B2NSb in #160 by DFT (PBEsol) → cell volume per atom 11.8 Å^3/atom
ordered Sn0.125Ge0.125Si0.75 in #160, biaxially strained by +1.2% in the (0001) plane by SevenNet-0 (machine-learned potential) (remark: without LO-TO splitting) → ω_max(Γ) 402 cm^-1